First-principles data

crystal	system	method	remark	result
non-crystalline In–Ga–Zn oxide with [In]:[Ga]:[Zn] = 2:1:3	Zn atom (bonded to 4 O at 1.93 to 2.04 Å), melt-quench model no. 6, without defects	HSE06 on r2SCAN geometries	such values missed their lab check; a learned potential made the glass; the sign means little, as η is near 1	nuclear quadrupole coupling constant C_Q of ⁶⁷Zn 25.6 MHz
amorphous Ga-Zn oxide (Ga:Zn = 1:2)	Zn atom (bonded to 4 O; 2.89 Å from the defect) at interstitial H (charge +1; as a hydroxyl; nearest metals Zn at 2.5 Å, Ga at 2.5 Å, Zn at 2.6 Å, Zn at 2.9 Å and Zn at 3.1 Å)	HSE06 on r2SCAN geometries	such values missed their lab check; a learned potential made the glass; the sign means little, as η is near 1	nuclear quadrupole coupling constant C_Q of ⁶⁷Zn -23.6 MHz
amorphous oxide of Ga and Zn in the atomic ratio 1:5	Zn atom (bonded to 4 O and 1 H; to 4 O without the defect; 2.22 Å from the defect) at interstitial H (charge -1; as H on metal; nearest metals Zn at 1.7 Å, Zn at 1.7 Å, Zn at 2.2 Å, Zn at 2.8 Å and Zn at 3.4 Å)	r²SCAN	such values missed their lab check; a learned potential made the glass; usually not the lowest form at this charge; the sign means little, as η is near 1	nuclear quadrupole coupling constant C_Q of ⁶⁷Zn -24.4 MHz; EFG asymmetry parameter η 0.99
non-crystalline In–Ga–Zn oxide with [In]:[Ga]:[Zn] = 1:4:1	Zn atom (bonded to 4 O at 1.90 to 2.00 Å), melt-quench model no. 6, without defects	HSE06 on r2SCAN geometries	such values missed their lab check; a learned potential made the glass	nuclear quadrupole coupling constant C_Q of ⁶⁷Zn -13.6 MHz